Mg$_{6}$SbPAs$_{2}$ (space group Fmm2, No. 42)
functional: PBE+D3(BJ)
remark: doubtful: it includes the strain energy of another functional's geometry
mixing enthalpy with respect to Pm Mg$_{3}$PAs and Pm Mg$_{3}$SbAs: -7.136 meV/atom